First-principles data

| compound | space group | method | remark | calculated semilocal surface band gap [eV] |
|---|---|---|---|---|
| Cu2CdSnTe2S2 | Fmm2 | a search for surface states (r2SCAN+rVV10, from the crystal's gap and with no slab) | with no slab calculated | 0.00 |
| wurtzite SiC | - | a search for surface states (r2SCAN) | - | 1.84 |
| orthorhombic LuAlO3 | - | a search for surface states (r2SCAN) | may differ on a face or cut of like energy | 3.95 |
| Ca6Pt2N | P2_1/c | a search for surface states (r2SCAN, from the crystal's gap and with no slab) | with no slab calculated | 0.00 |
| ordered Mg0.2Cd0.8Te | I-4m2 | a search for surface states (r2SCAN+rVV10) | may differ on a face or cut of like energy | 1.46 |
| Zn(IO3)2 | P2_1 | a search for surface states (r2SCAN) | - | 3.90 |
| Hg2CdSe3 | Cc | a search for surface states (r2SCAN+rVV10, from the crystal's gap and with no slab) | with no slab calculated | 0.00 |
| wurtzite BeO | P63mc | a search for surface states (r2SCAN) | may differ on a face or cut of like energy | 6.46 |
| TaSb3O7 | C222_1 | a search for surface states (r2SCAN) | the crystal distorts in a learned potential | 1.43 |
| ordered Hg0.8Cd0.2Te0.2Se0.8 | I-4m2 | a search for surface states (r2SCAN, from the crystal's gap and with no slab) | with no slab calculated | 0.00 |
| stannite-type Cu2CdSiTe4 | - | a search for surface states (r2SCAN) | - | 0.74 |